1. cubic RuSi (ruthenium monosilicide) [Pm-3m, no. 221], free-standing (111) nanofilm (thickness 1.77 nm), 21 atomic planes, top and bottom surfaces terminated by silicon: RPBE on rescaled r2SCAN geometries (remark: not checked against measurements) energy ΔE above the bulk crystal at T = 0 K with diamond-phase Si as the reservoir for atoms in excess of stoichiometry 0.114 eV/atom, nominal-area surface energy γ (0 K, excess atoms at the chemical potential of bulk Si in the diamond structure) 1.28 J/m²